DFT results

Tl₃PS₄ (space group No. 62), geometry from r2SCAN plus rVV10 nonlocal correlation; evGW0; theoretical bandgap energy 3.2 eV; vs experiment: band gap 2.0 eV (from S K emission and absorption edges, error 0.2 eV, X-ray emission and absorption)